| formula | space group | system | theory | remark | result |
|---|---|---|---|---|---|
| alpha-quartz SiO2 | P3221 | C on O's site next to C on O's site, charge 0 | r2SCAN | - | q$_{Bader}$(Si) for one atom 5.9 Å from the defect center 3.23 e |
| beta-Si$_{3}$N$_{4}$ | P6$_{3}$/m | N vacancy defect paired with a Si-on-N antisite, charge -2, on the N site with 3 Si at 1.73 to 1.74 Å, atom: Si with 4 Si at 2.18 to 2.61 Å and 1 N at 2.81 Å, part of the defect | r2SCAN | - | ground-state q$_{Bader}$(Si) 0.90 e; defect-induced change in the Bader charge on silicon -2.18 e |
| 4H-SiC | P63mc | C on Si's site next to P on Si's site, 4H polytype, charge +1, on the Si site with 4 C at 1.88 to 1.89 Å, atom: Si with 4 C at 1.88 to 1.95 Å, 3.1 Å from the defect | r2SCAN | - | ground-state q$_{Bader}$(Si) 2.72 e; defect-induced change in the Bader charge on silicon -0.02 e |
| Si(100)-(2×1), with one H on each dimer atom | - | surface Si atom (bonded to 3 Si, and to Hf of the adsorbate; 0.2 Å above the adsorbate-free surface's top heavy atom) beside the adsorbed product of the step Si-H* + Hf(NEt2)4 → Si-Hf(NEt2)3* + HNEt2, coverage 0.85 per nm² | r²SCAN on r²SCAN+rVV10 geometries | the product may have lower forms | ground-state partial charge on Si from Bader analysis -0.25 e; q$_{Bader}$(Si) with the core hole (hole charge included) -1.35 e |
| clean C54-TiSi$_{2}$(001) | - | surface Si atom (bonded to H, 2 Si and 4 Ti; level with the adsorbate-free surface's top heavy atom) beside reacted SiHMe3 (split into C3H9Si (on Si and Ti) and H (on Si and Ti)), at a coverage of 0.64/nm² | r²SCAN on r²SCAN+rVV10 geometries | the thin slab distorts; the surface is metastable, as it has a lower form; other products may be lower | ground-state partial charge on Si from Bader analysis -0.07 e; q$_{Bader}$(Si) with the core hole (hole charge included) -0.73 e |
| bare (010) surface of NiSi (space group Pnma, b < a and b < c) | - | surface Si atom (bonded to 4 Ni and Si, and to Br of the adsorbate; 0.1 Å above the adsorbate-free surface's top heavy atom) beside reacted SiBr4 (split into Br3Si (on Ni and Si) and Br (on Si)), at a coverage of 0.89/nm² | r²SCAN on r²SCAN+rVV10 geometries | the thin slab distorts; the surface is metastable, as it has a lower form; other products may be lower | ground-state partial charge on Si from Bader analysis 0.75 e; q$_{Bader}$(Si) with the core hole (hole charge included) -0.11 e |